{"formula": "Rb2SiF6", "sg": "Fm-3m", "case": "(1 1 0) face, 12.2 Å thick layer", "xc": "GGA-PBE", "surface energy [J/m²]": 0.2}
{"formula": "InAlN2", "sg": "I-42d", "case": "Sn dopant on an In site, 1 out of 8", "xc": "SevenNet-l3i5 (machine-learned potential)", "substitution energy [eV]": 0.6}
{"formula": "MnNiTi2O6", "sg": "R3", "case": "neutral antisite Ti on the Mn sublattice, relative to the pure elements, supercell of 40 atoms", "xc": "revPBE", "remark": "doubtful: it includes the strain energy of another functional's geometry", "defect formation energy [eV]": -2.5}
{"formula": "AlBN2", "sg": "P3m1", "case": "(11-20) face, 4.3 Å thick layer", "xc": "GGA-PBEsol", "ionization potential [eV]": 5.0}
{"formula": "MnZn3", "sg": "P6_3/mmc", "case": "(0001) face, 4.3 Å thick layer", "xc": "GGA-PBE", "calculated band gap [eV]": 0.0}
{"formula": "cubic ZrN", "case": "(0 0 1) face, 11.5 Å thick layer", "xc": "revPBE", "remark": "doubtful: it includes the strain energy of another functional's geometry", "surface energy [J/m²]": 1.2}
{"formula": "Ga2Al2SnO8", "sg": "C2/m", "case": "neutral Ga vacancy, supercell of 39 atoms", "xc": "BLYP+D3(BJ)", "net spin moment of the cell [μB]": 3, "largest spin moment on one atom [μB]": 0.850}
{"formula": "Ga2AlPAs2", "sg": "I-4m2", "case": "(100) surface, 5.9 Å film", "xc": "PW91", "electron affinity [eV]": 5.0}
{"formula": "HfSnO4", "sg": "Cmmm", "xc": "GGA-PBE", "remark": "doubtful: it includes the strain energy of another functional's geometry", "energy of formation [eV per atom]": -2.5}
{"formula": "rutile GeO2", "sg": "P42/mnm", "case": "(101) surface, 7.3 Å film", "xc": "r2SCAN meta-GGA", "surface energy [J/m²]": 1.8}
{"formula": "HfNb2CN2", "sg": "Immm", "xc": "PET-OMat-S (machine-learned potential)", "volume [Å³ per atom]": 11}
{"formula": "Al3B2P5", "sg": "Imm2", "case": "(1 0 0) face, 5.4 Å thick layer", "xc": "HSE06@PBE", "ionization potential [eV]": 5.8}
{"formula": "Ni3Ga4", "sg": "C2/m", "case": "(1 1 0) face, 10.9 Å thick layer", "xc": "WC", "remark": "doubtful: it includes the strain energy of another functional's geometry", "surface energy [J/m²]": 1.3}
{"formula": "Pd2BiSb", "sg": "P-6m2", "case": "(11-20) face, 4.2 Å thick layer", "xc": "GGA-PBE", "work function [eV]": 4.0}
{"formula": "CdCaAsCl", "sg": "P-6m2", "case": "(11-20) face, 7.0 Å thick layer", "xc": "PET-MAD-S 1.6 (machine-learned potential)", "surface energy [J/m²]": 0.3}
{"formula": "VCoNiSi3", "sg": "R3m", "case": "(11-20) face, 7.6 Å thick layer", "xc": "PW91", "remark": "doubtful: it includes the strain energy of another functional's geometry", "surface energy [J/m²]": 2.1}
{"formula": "Hf3ZrN2", "sg": "Amm2", "xc": "DFT-LDA", "density of states within about 0.4 eV of the Fermi level [states/eV per atom]": 0.453}
{"formula": "Zr2SSe2Te", "sg": "Pm", "case": "sheet, 2 layers", "xc": "DFT-LDA", "remark": "doubtful", "density of states within about 0.2 eV of the Fermi level [states/eV per atom]": 0.140}
{"formula": "β-Si3N4", "sg": "P6_3/m", "case": "C dopant on a N site (site 1 of 2), 1 out of 16", "xc": "GGA-PBE", "net spin moment of the cell [μB]": 0.999, "largest spin moment on one atom [μB]": 0.354}
{"formula": "SiC", "sg": "P-6m2", "xc": "HSE03", "calculated smallest direct gap [eV]": 3.493, "observed": "SiC (cubic, F-43m): smallest direct gap 6.0 eV (300 K)"}
{"formula": "BN", "case": "two-dimensional crystal", "xc": "revPBE", "electron affinity [eV]": 1.3}
{"formula": "PbSb2O3S3", "sg": "Cm", "case": "Sn substituting for Sb, 1 in 6", "xc": "HSE06@PBE", "calculated widest gap near the Fermi level [eV]": 1.464, "calculated gap between filled and empty levels [eV]": 0.957, "net spin moment of the cell [μB]": 1, "largest spin moment on one atom [μB]": 0.225}
{"formula": "Hf3Se5Te", "case": "two-dimensional crystal", "xc": "DFT-LDA", "electron affinity [eV]": 5.1}
{"formula": "Ga3NAs2", "sg": "Imm2", "case": "(1 0 0) face, 5.7 Å thick layer", "xc": "DFT-LDA", "calculated smallest direct gap [eV]": 0.927}
{"formula": "LiBeIrCu", "sg": "F-43m", "xc": "SevenNet-l3i5 (machine-learned potential)", "volume [Å³ per atom]": 11}
{"formula": "HfZrO4", "sg": "P2_1/m", "case": "(0 1 0) face, 5.4 Å thick layer", "xc": "HSE06@PBE", "electron affinity [eV]": 2.0}
{"formula": "CoAgAl2", "sg": "P4/mmm", "case": "(1 1 0) face, 4.0 Å thick layer", "xc": "PET-OMat-S (machine-learned potential)", "surface energy [J/m²]": 1.4}
{"formula": "anti-K2NiF4-type Ca4P2O", "case": "(1 0 0) face, 11.3 Å thick layer", "xc": "GGA-PBE", "electron affinity [eV]": 2.7}
{"formula": "Cd2Al5", "sg": "I4/mmm", "case": "(100) surface, 7.4 Å film", "xc": "PET-OMat-S (machine-learned potential)", "surface energy [J/m²]": 0.6}
{"formula": "Ta2PdS6", "sg": "C2/m", "case": "sheet, 1 layer", "xc": "WC", "remark": "doubtful: it includes the strain energy of another functional's geometry", "energy of formation [eV per atom]": -0.9}
{"formula": "CaCN2", "sg": "R-3m", "case": "(11-20) face, 3.7 Å thick layer", "xc": "HSE06@PBE", "calculated smallest direct gap [eV]": 4.590}
{"formula": "V2S2SeTe", "sg": "P3m1", "xc": "PBE+D3(BJ)", "lattice constant a [Å]": 3.243, "lattice constant c [Å]": 12.26}